| Compound | Space group | Method | Electronic DOS in a window of about ±0.4 eV centered on the Fermi energy [states/eV per atom] |
|---|---|---|---|
| NiAs-type ZrTe | P63/mmc, no. 194 | DFT-PBE | 0.445 |